| compound | space group | case | functional | remark | result |
|---|---|---|---|---|---|
| InAlP2 | P-4m2 | Mo on In's site | r2SCAN | the spin is unsure | unpaired electrons (charge +1) 2; local moment on the Mo atom (charge +1, in its PAW sphere) 1.60 μB |
| 4H-SiC | - | nitrogen–chlorine complex (N_i–Cl_C), in its lowest form at each charge | DD-r2SCAN | its two charges lie on unlike sites or axes; one charge would lose its carrier to a band; not checked against measurements | transition level above valence band (0/-1) 3.60 eV; pressure coefficient of the transition level's height above the valence band (0/-1) 7 meV/GPa; pressure coefficient of the transition level's depth below the conduction band (0/-1) -4 meV/GPa |
| gas-phase reaction Si(OMe)4 → SiH(OMe)3 + HCHO | - | - | PBE0-D3(BJ) | not checked against measurements | activation entropy at 298 K and 1 bar (one step) -16 J/(mol K) |
| amorphous In-Ga-Zn oxide (In:Ga:Zn = 2:3:1) | - | In atom (neighbours O at 2.07, 2.11, 2.27 and 2.38 Å; H at 1.78 Å; nearest metal Ga at 3.28 Å; 1.65 Å from the defect) at an O vacancy holding one H (charge -1; as H on metal; the missing O was bonded to 2 In and 1 Ga; nearest metals In at 1.6 Å, Ga at 2.4 Å, In at 2.4 Å, Ga at 2.8 Å and Zn at 3.1 Å) | r2SCAN | not checked against measurements; a learned potential made the glass; metals trap two of the electrons, and in HSE06 such forms are almost never as stable as charge +1; without the cell's charged background, about 0.2 eV higher per unit of positive charge; with the core hole its sign may differ | initial-state In 1s binding-energy shift (relative to its element's mean in the defect-free film) -0.06 eV; initial-state In 1s binding-energy shift (relative to the same atom without the defect) -0.04 eV |
| dissociation of Si(CH3)(OC(CH3)(CHC(CH3)(O)))* into SiOC(CH3)(CHC(CH3)(O))* and CH3* on the Pt(111) surface | - | - | harmonic transition-state theory on optB88-vdW//rev-vdW-DF2 | the same calculation in rev-vdW-DF2 missed its lab check on barriers; the barrier may be too low, as DFT didn't follow the whole path | log10 of the forward rate constant in s⁻¹ (200 °C) -3.3; log10 of the forward rate constant in s⁻¹ (300 °C) -0.6; log10 of the forward rate constant in s⁻¹ (400 °C) 1.3; log10 of the backward rate constant in s⁻¹ (300 °C, per site at unit coverages) 4.5 |
| Ta substituting for S in free-standing monolayer 2H-WS2 | - | - | rev-vdW-DF2 | not checked against measurements | formation energy when neutral (from bcc Ta and α-S) 5.33 eV |
| ordered Hf0.5Zr0.5O2 | Pc | yttrium–fluorine complex (Y_Zr–F_O), an ordered alloy, in its lowest form at each charge | DD-r2SCAN | not checked against measurements | transition level above valence band (0/-2) 5.89 eV; pressure coefficient of the transition level's height above the valence band (0/-2) 13 meV/GPa; pressure coefficient of the transition level's depth below the conduction band (0/-2) 0 meV/GPa |
| CdTe (F-43m) with P on 1.56% of the Te sites (2.3×10²⁰ cm⁻³) | - | periodic array of neutral dopants, at the undoped r2SCAN+rVV10 lattice, no spin-orbit coupling | LAK on r2SCAN geometries | the same calculation in HSE06 missed its lab check | calculated change in the band gap (undoped host with as many holes in jellium) 0.003 eV; rise of the absorption edge (undoped host with as many holes in jellium) 0.167 eV; optical effective mass (undoped host with as many holes in jellium) 0.605 m_e; unscreened plasma energy (undoped host with as many holes in jellium) 0.717 eV |
| an O vacancy with added F near the interface of amorphous ZrO2 on amorphous Al2O3 | - | 0.1 Å into the amorphous Al2O3 from interface 1 | HSE06 | one site in one model | net spin moment (charge state -1) 0.00 μB; length of the F atom's shortest bond, to Al (charge state -1) 1.790 Å; intrinsic atomic orbital (IAO) charge of the F atom (charge state -1) -0.53 e |
| amorphous InGaZnO4 slab bearing 6.9 OH per square nanometer of surface | - | band of the bend of OH bonded to two Zn (mixed with the twist of SiH2 bonded to two O; torsion of OH bonded to Si; the higher in wavenumber of 2 such; one mode per cell) at the reacting site after the step O-SiH2(NEt2)* + H2O → O-SiH2(OH)* + HNEt2 (earlier: SiH2(NEt2)2 binds at O-H and loses NEt2 as HNEt2), 1.2 nm² cell | r2SCAN+rVV10 | one small patch, and a learned potential made the glass; the product may have lower forms | share of the named motion in the band 50 % |
| pristine Si(100) in the p(2×2) buckled-dimer reconstruction after an uptake of 10.2 H atoms nm⁻² | - | recoil ejection of H from the surface, kick along the outward normal to the H atom, which has 1 H-Si bond to the surface and is outermost, 1.18 nm² cell at 0 K | r2SCAN | - | length of its H-Si bond to the surface (before the kick) 1.49 Å; Bader charge of the kicked H (before the kick) -0.61 e |
| ordered Mg0.25Zn0.75Se | P-43m | nitrogen interstitial (N_i), an ordered alloy | DD-RSH-CAM | - | distance from the N atom to its nearest neighbour, Se (charge +1) 1.73 Å; distance from the N atom to its nearest neighbour, Se (charge 0) 1.83 Å; distance from the N atom to its nearest neighbour, Se (charge -1) 1.93 Å |
| hydroxylated monoclinic ZrO2(001) surface (7.5 bridging OH/nm²) | - | C atom (in C7H12HfNO; bonded to H, 2 C and Hf; one of 5 alike) of the adsorbed product of the step O-Hf(C5H5)(NMe2)2* + H2O → O-Hf(C5H5)(NMe2)(OH)* + HNMe2 (earlier: HfCp(NMe2)3 binds at O-H and loses NMe2 as HNMe2), coverage 0.93 per nm² | HSE06 ΔSCF on r2SCAN+rVV10 geometries | not checked against measurements; the product may have lower forms | core-level C 1s binding-energy shift (relative to C bonded to H, 2 C and Hf in gaseous HfCp(NMe2)3) -0.26 eV |
| rutile GeO2 | P42/mnm | substitutional iridium impurity at the germanium site (Ir_Ge), charge 0, spin 1/2, about D2h symmetry, nucleus: Ir with 6 O at 1.94 to 1.97 Å, part of the defect and with the most spin | PBEsol on HSE06 geometries | - | net spin on the atom (in its Voronoi cell) 0.587 electrons |
| wurtzite AlN | P63mc | Li on Al's site next to S on N's site, in its lowest form at each charge | DD-r2SCAN | not checked against measurements | relaxation volume (charge +1, Fermi level at the valence band top) 13.4 Å³; relaxation volume (charge +1, Fermi level at the conduction band bottom) 20.4 Å³; slope of the formation energy with tensile biaxial strain in the (001) plane (charge +1, Fermi level at the valence band top) -240 meV/%; slope of the formation energy with tensile strain under uniaxial stress along [100] (charge +1, Fermi level at the valence band top, minimum over orientations) -90 meV/%; slope of the formation energy with tensile strain under uniaxial stress along [100] (charge +1, Fermi level at the valence band top, maximum over orientations) -76 meV/% |
| SiH2Cl2 adsorbate on a GaN(10-10) slab whose top Ga each carry one F and whose top N each carry one H | - | coverage 1.01 per nm², reacted: split into SiH2FCl (with F from the surface, unbound) and Cl (on Ga), 1 Si-Cl bond opened | r2SCAN+rVV10 | not checked against measurements; other products may be lower | reactive adsorption energy from the gas (negative if exothermic) -1.36 eV |
| antimony adatom on aluminum (111) | - | unreacted with the surface | r2SCAN+rVV10 | this method missed its lab check | binding energy against the free atom (positive if bound) 3.26 eV |
| pristine p(2×2)-reconstructed Ge(100) with buckled dimers | - | Cl atom (in Cl5Si2; bonded to Si; Cl-Si 2.07 Å; one of 4 alike) of reacted Si2Cl6 (split into Cl5Si2 (on Ge) and Cl (on Ge)), coverage 0.78 per nm² | PBEsol ΔSCF on r2SCAN+rVV10 geometries | its lab check passed, but had no case like this; other products may be lower | core-level Cl 2p3/2 binding energy (from the vacuum level of the adsorbate-free surface, calibrated to one measured line) 204.38 eV |
| β-Si3N4(0001) with 6.0 NH2 and 6.0 NH per nm² after 6.0 NH2 per nm² were exchanged for Cl | - | one impact of a neutral 50 eV Ar atom, incident along the normal, aimed at a point 0.1 Å from the highest Si atom, on a line that passes 1.00 Å from Cl 1.7 Å above the top and 0.10 Å from Si 0.1 Å below the top, slab at 0 K | r2SCAN | not checked against measurements; an atom too slow to escape was removed all the same; one trajectory, not a mean | lasting energy change (of the relaxed slab and whatever left it, at rest, over the untouched slab and the free projectile) 9.62 eV |
| adsorbate-free wurtzite-structure ZnO(10-10) | - | ordered monolayer of the phosphonic acid C6H7O3P (R-PO(OH)2 → RPO3H* + H*, R = phenyl, H* on a surface anion), 3.98 molecules per nm², 2 per cell | rev-vdW-DF2 | not checked against measurements; protons moved, so the layer isn't quite the equation's product | reaction energy per molecule (from the uncoated surface and the gas, negative if favourable) -3.20 eV; reaction energy per area (from the uncoated surface and the gas, negative if favourable) -12.7 eV/nm² |
| transition state of the gas-phase oxygen transfer Cu(acac) + N2O → CuO(acac) + N2 | - | triplet path, step 1 of 2; acac: acetylacetonate | ωB97X-D3(BJ) | - | N-O distance (bond that the reaction breaks) 1.24 Å; N-O Mayer bond order (bond that the reaction breaks) 1.50; Cu-O distance (bond that the reaction forms) 2.83 Å; Cu-O Mayer bond order (bond that the reaction forms) 0.11 |
| a-InZnO (In:Zn = 1:2) | - | H on metal at an O vacancy holding two H (charge 0) | HSE06 on r2SCAN geometries | such values missed their lab check, which had only other elements; a learned potential made the glass; some sites include a lasting rearrangement of the glass | size of the quadrupole coupling C_Q of ²H (mean over 16 sites) 0.052 MHz; size of the quadrupole coupling C_Q of ²H (lowest of 16 sites) 0.037 MHz; size of the quadrupole coupling C_Q of ²H (highest of 16 sites) 0.099 MHz; scatter (1σ) of the size of the quadrupole coupling C_Q of ²H (over 16 sites) 0.014 MHz; size of the quadrupole coupling C_Q of ²H (mean over the 8 sites where it's bonded to 1 In and 1 Zn) 0.056 MHz; size of the quadrupole coupling C_Q of ²H (mean over the 3 sites where it's bonded to 1 In and 2 Zn) 0.051 MHz |
| α-Al2O3 | - | magnesium–gallium complex (Mg_Al–Ga_Al), charge +2, spin 3/2, about C1 symmetry, nucleus: O with 4 Al at 1.87 to 2.02 Å, 4.47 Å from the atom with the most spin | HSE06 | - | net p spin on the atom (in its PAW sphere) 0.113 electrons |
| gas-phase reaction Sn(CH3)3(NH2) + NH3 → Sn(CH3)2(NH2)2 + CH4 | - | - | ωB97M-V//ωB97X-D3(BJ) | this method missed its lab check on activation energies | activation enthalpy at 298 K (from separated reactants, singlet path) 159.6 kJ/mol |
| amorphous In-Ga oxide (In:Ga = 2:1) | - | In atom (neighbours O at 2.14, 2.17, 2.19, 2.23, 2.30 and 2.34 Å; nearest metal In at 3.10 Å; 2.68 Å from the defect) at interstitial H (charge +1; as a hydroxyl; nearest metals In at 2.4 Å, In at 2.4 Å, In at 2.7 Å, Ga at 2.7 Å and Ga at 2.9 Å) | LAK on r2SCAN geometries | such values missed their lab check, which had only other elements; a learned potential made the glass | quadrupole coupling C_Q of ¹¹⁵In 53 MHz; field-gradient asymmetry η 0.46 |
| TiSi2 | Cmcm | Mo migration by the vacancy mechanism, on Ti's site, paired with a vacancy of Ti, axes a < c < b, rich limits set by the pure elements or spontaneous vacancies, ignoring other compounds | PBEsol on r2SCAN geometries | the same calculation in r2SCAN missed its lab check; diffusion in real samples may be far faster | activation energy of diffusion with equilibrium vacancies (Ti-rich) 7.98 eV; activation energy of diffusion with equilibrium vacancies (Si-rich) 5.96 eV |
| hydroxylated anatase TiO2(001) (4.7 terminal OH nm⁻²) | - | reaction (O)2Ti(NMe2)2* + H2O → (O)2Ti(NMe2)(OH)* + HNMe2 (co-reactant's ligand exchange; following O-H* + Ti(NMe2)4 → O-Ti(NMe2)3* + HNMe2 and then O-H* + O-Ti(NMe2)3* → (O)2Ti(NMe2)2* + HNMe2; the grafted Ti is bonded to two O of the surface), 1.28 nm² cell | HSE06-D3(BJ)//r2SCAN+rVV10 | not checked against measurements; other bonds change too; the starting fragment isn't quite the equation's | adsorption energy before reaction (negative if bound) -0.89 eV |
| reaction Al(CH3CH(CH2)CH3)2(CH3)* → Al(CH3CH(CH2)CH3)(CH3)* + CH3CH(CH2)CH3* on Al-terminated D023-ZrAl3(110) | - | - | harmonic transition-state theory on r2SCAN+rVV10//rev-vdW-DF2 | the same calculation in rev-vdW-DF2 missed its lab check on barriers; no saddle, as the path falls straight to the products | log10 of the forward rate constant in s⁻¹ (200 °C) 10.8; log10 of the forward rate constant in s⁻¹ (300 °C) 11.2; log10 of the forward rate constant in s⁻¹ (400 °C) 11.5; log10 of the backward rate constant in s⁻¹ (300 °C, per site at unit coverages) 9.8; log10 of the reaction probability per collision from the gas (300 °C) 0.0 |
| bare RuAl(110) surface | - | etch step CH3Cl(g) → CH3 (on 1 Al and 2 Ru) + Cl (on 2 Ru) (CH3Cl breaking its C-Cl bond), 1.00 nm² cell | r2SCAN+rVV10 | not checked against measurements; its electronic state is in doubt; r2SCAN+rVV10's magnetism here may be an artefact | reaction energy (from the separated reactants to the product) -2.42 eV |
| Ca-doped Pbcn Hf0.75Zr0.25O2 (3.12 cat.% Ca) with compensating O vacancies on 1.56% of O sites | - | stress-free, one quasi-random Hf23Zr8CaO63 cell | HSE06 on r2SCAN+rVV10 geometries | not checked against measurements | highest filled level relative to the polar Pca21 phase's (aligned at the anions) -0.27 eV; lowest empty level relative to the polar Pca21 phase's (aligned at the anions) -0.07 eV |
| rutile-structured SnO2(110) after surface fluorination to 9.3 F/nm² | - | reaction Sn* + 4 F* + NMe3(g) → Sn vacancy + SnF4(NMe3)(g) at a top Sn atom (originally bonded to 5 O and 1 F), 1.29 nm² cell | rev-vdW-DF2//r2SCAN+rVV10 | not checked against measurements; sensitive to the slab's thickness | overall reaction energy per atom removed 3.26 eV |
| a-GaZnO (Ga:Zn = 2:1) | - | Ga atom (bonded to 4 O; 2.45 Å from the defect) at an O vacancy (charge +2; the missing O was bonded to 2 Ga and 2 Zn; nearest metals Ga at 2.2 Å, Zn at 2.4 Å, Ga at 2.4 Å, Zn at 2.7 Å and Zn at 2.8 Å) | r2SCAN | not checked against measurements; a learned potential made the glass; without the cell's charged background, about 0.2 eV higher per unit of positive charge; with the core hole its sign may differ | initial-state Ga 1s binding-energy shift (relative to its element's mean in the defect-free film) 0.32 eV; initial-state Ga 1s binding-energy shift (relative to the same atom without the defect) 0.60 eV |